## amorphous oxide with a metal composition of In:Ga:Zn = 1:4:1, O atom (bonded to 1 In and 2 Ga; 2.74 Å from the defect) at an O vacancy holding one H (charge +1; as H on metal; the missing O was bonded to 3 Ga and 1 Zn; nearest metals Ga at 1.8 Å, Ga at 2.0 Å, Ga at 2.4 Å, Zn at 2.6 Å and Ga at 3.6 Å)
LAK on r²SCAN geometries results
remark: such values missed their lab check; a learned potential made the glass
¹⁷O C_Q: 3.41 MHz

## amorphous oxide with a metal composition of In:Ga:Zn = 2:3:1, O atom (bonded to 2 Ga and 1 Zn; 3.81 Å from the defect) at interstitial H (charge +1; as a hydroxyl; nearest metals Ga at 2.6 Å, Ga at 2.6 Å, In at 2.7 Å, Zn at 2.8 Å and Ga at 2.8 Å)
r2SCAN results
remark: such values missed their lab check; a learned potential made the glass; includes a lasting rearrangement of the glass
¹⁷O C_Q: 4.75 MHz
asymmetry parameter of the nuclear quadrupole interaction: 0.40